Simulation summary

SbO(PO4) in #15, silicon dopant on a phosphorus site (SiP); the study of a defect (r²SCAN, against HSE06's band edges, with one trapped carrier's self-interaction removed); defect's formation energy in mid-gap, under the growth that favours it 1.41 eV
LaNiIn in #189; r2SCAN meta-GGA; calculated band gap 0.00 eV
4-fold coordinated vacancy with a neighboring Ti atom in HfO2 at a relative chemical potential Δμ(O) of −4 eV; VASP (HSE06 single points, Freysoldt) (remark: Fermi level 2 eV below the conduction edge); formation energy 2.48 eV
K3AsSe4 in #161; r²SCAN+rVV10; density 3.46 g/cm³; energy above competing phases -14 meV/atom; cohesive energy 3.05 eV/atom
Li2PtSi3 in #187; r2SCAN meta-GGA; volume 14.8 Å³ per atom
NbVO5 in #14; r²SCAN+rVV10; density 3.36 g/cm³; energy above competing phases 16 meV/atom; cohesive energy 6.43 eV/atom
ZrIr2Si2 in #57; r2SCAN meta-GGA; energy of formation -0.92 eV per atom
Y2NiIn in Amm2; r2SCAN meta-GGA; density 6.07 g/cm³; energy above competing phases 161 meV/atom; cohesive energy 4.19 eV/atom; states at Fermi level 0.81 per eV per atom